Computed values

At the MACE-MPA-0 (machine-learned potential) level, AlMn3Cr2 in P4/mmm, tetragonal shows an energy of formation of -0.2 eV per atom. At the MACE-MPA-0 (machine-learned potential) level, Al2GaLuO6 in R3m, rhombohedral shows an energy of formation of -2.9 eV per atom. According to MACE-MPA-0 (machine-learned potential), CdPtV6 in Pm-3, cubic has an energy of formation of 0.0 eV per atom. According to r2SCAN, Sc2Te3 in R-3c, rhombohedral has an energy of formation of -1.4 eV per atom. According to HSE06, SnGe6C in Pm, monoclinic has an energy of formation of 0.4 eV per atom. According to GAM, SnHf2SSe5 in P3m1, trigonal (remark: doubtful: it includes the strain energy of another functional's geometry) has an energy of formation of -0.6 eV per atom. According to MS1, InGaNAs in Pmn21 has an energy of formation of -0.1 eV per atom. At the MACE-MPA-0 (machine-learned potential) level, Ga2Al2N3P in Cmm2 shows an energy of formation of -0.7 eV per atom. At the r2SCAN+rVV10 level, Pb2MgS3 in P3m1, trigonal (remark: doubtful: it includes the strain energy of another functional's geometry) shows an energy of formation of -0.9 eV per atom. According to r2SCAN, Ga3YCa2 in P4/mmm, tetragonal has an energy of formation of -0.5 eV per atom. According to r2SCAN+rVV10, HgPb6S6Se in R3m, rhombohedral has an energy of formation of -0.4 eV per atom. At the PET-MAD-S 1.6 (machine-learned potential) level, Zn3Cu2Pt in P4/mmm, tetragonal shows an energy of formation of -0.3 eV per atom.